Simulation summary

UPb (112) (#141), UPb termination above UPb | r²SCAN | moment within spheres of topmost atoms (U): 2.67 μB
low quartz (silicon dioxide), S–N complex (S_O–N_O) | r²SCAN (remark: the host may rearrange around N_O–S_O(+2)) | binding energy (positive if they attract) (N_O(+1) + S_O(+1) → N_O–S_O(+2)): 1.41 eV
MnSiF6 (R-3), (10-14) surface, ending in F over F and MnSiF2 | r2SCAN+U | surface energy: 0.8 J/m2
K2U3O8(IO3)4 (010) (#2), O termination above O and K, from the bulk band edges | HSE | electron affinity: 4.4 eV
chalcopyrite copper indium sulfide (#122), antisite In on the Cu sublattice | r2SCAN with HSE06 band edges (remark: further charges may be stable) | transition level above valence band (+2/+1): 1.14 eV | transition level below conduction band (+2/+1): 0.05 eV | transition level above valence band (+1/0): 1.18 eV | transition level below conduction band (+1/0): 0.01 eV
tungstenite (tungsten disulphide) (#194), vacancy–vacancy complex (V_W–V_W) | HSE | binding energy (positive if they attract) (v_W(0) + v_W(0) → v_W–v_W(0)): 2.57 eV
CuAu-type In0.5Ga0.5As, Sn–Sn complex (Sn_In–Sn_In), ordered alloy phase | HSE (remark: Sn_In–Sn_In(+2) can rearrange into a lower defect; shallow levels aren't counted) | only stable charge: 2 e
skutterudite iridium triphosphide (#204), O-on-P substitution | r2SCAN with HSE06 band edges | transition level above valence band (0/-1): 0.12 eV | transition level below conduction band (0/-1): 0.60 eV
HfB12 (hafnium dodecaboride) (#225), dilute Ca-on-Hf substitution | r²SCAN | heat of solution at saturation: 0.39 eV | change of volume: 4.6 Å³ per solute atom
ordered Ga0.25Al0.75P (#215), antisite P on the Al sublattice | HSE | zero phonon line (hole capture at charge +1): 1.36 eV | relaxation energy (hole capture at charge +1): 0.27 eV | mean phonon energy (hole capture at charge +1): 41 meV | lower bound on the Huang Rhys factor (hole capture at charge +1): 6.7 | classical barrier to nonradiative capture (hole capture at charge +1): 1.06 eV | emission peak if radiative (hole capture at charge +1): 1.08 eV
GeAt4O12 (P-1), interstitial H | r2SCAN with HSE06 band edges | zero phonon line (hole capture at charge 0): 2.19 eV | relaxation energy (hole capture at charge 0): 1.17 eV | mean phonon energy (hole capture at charge 0): 48 meV | lower bound on the Huang Rhys factor (hole capture at charge 0): 24.4 | classical barrier to nonradiative capture (hole capture at charge 0): 0.22 eV | emission peak if radiative (hole capture at charge 0): 1.02 eV
ordered Hg0.75Zn0.25S (#215), Li-on-Hg substitution, under the most favorable growth conditions for the defect | r2SCAN+rVV10 with HSE06 band edges (remark: further charges may be stable) | formation energy with Fermi level at valence band top (charge +1): 0.70 eV | formation energy with Fermi level at valence band top (charge -1): 0.83 eV
Ti2AlN MAX phase, dilute Nb solute | r²SCAN (remark: it replaces Ti) | heat of solution at saturation: 0.44 eV | change of volume: 1.7 Å³ per solute atom
Ba2SrWO6 (#148), antisite Sr on the Ba sublattice, under the most favorable growth conditions for the defect | r2SCAN with HSE06 band edges | formation energy with Fermi level in mid gap: 0.11 eV
Bi3In4S10 (#2), Cl-on-S substitution, on the 2i (0.38, 0.46, 0.67) site | DD-RSH-CAM (remark: further charges may be stable) | transition level above valence band (+1/0): 1.63 eV | transition level below conduction band (+1/0): 0.00 eV
Mg2PdF8 (021) (#12), F termination above MgF2, from the bulk band edges | r²SCAN | electron affinity: 7.6 eV
BaMn2As2 (barium manganese arsenide) (#139), (001) face, a half-occupied layer of Ba termination above As | r²SCAN (remark: The ionisation energy lies outside the usual range, so it may be wrong) | calculated gap at face: 0.59 eV
YGaS3 (#40), antisite S on the Ga sublattice, under the most favorable growth conditions for the defect | r2SCAN+rVV10 with HSE06 band edges (remark: further charges may be stable) | formation energy with Fermi level at valence band top (charge +3): -0.36 eV | formation energy with Fermi level at valence band top (charge +2): 0.35 eV | formation energy with Fermi level at valence band top (charge +1): 0.90 eV | formation energy with Fermi level at valence band top (charge 0): 1.65 eV | formation energy with Fermi level at valence band top (charge -1): 2.73 eV | formation energy with Fermi level at valence band top (charge -2): 5.03 eV
3C-silicon carbide, Pt_i diffusion, +2 charge state | HSE (remark: r2SCAN's value in the smaller cell, where this and the later corrections are taken, differs from the larger cell's by 0.27 eV; this method missed its lab check) | migration barrier (in all three dimensions): 2.11 eV
Sc2S2.25Se0.75 (#70), random alloy | r²SCAN | volume: 22 Å³/atom
zinc-blende Si0.5Ge0.5, F–vacancy complex (F_i–V_Ge), ordered alloy phase | HSE (remark: v_Ge–F_i can rearrange into a lower defect) | net spin moment (charge -1): 2 μB | net spin moment (charge -2): 1 μB
BaLa2PdO5 (100) (#127), La termination above 2 O | r²SCAN | filled surface states above valence top: 0.21 eV | empty surface states below conduction bottom: 0.18 eV | tensile surface stress averaged over directions: 0.3 N/m
cubic lutetium(III) oxide, native Lu interstitial | r2SCAN with HSE06 band edges (remark: further charges may be stable) | emission width at 300 K (hole capture at charge +2): 0.59 eV
RbSn2(PO4)3 (#148), N-on-O substitution, Wyckoff position 18f (0.09, 0.86, 0.7), at the chemical potential limit most favorable to the defect | r2SCAN with HSE06 band edges | formation energy with Fermi level at valence band top (charge +1): 1.29 eV | formation energy with Fermi level at valence band top (charge 0): 2.69 eV | formation energy with Fermi level at valence band top (charge -1): 5.85 eV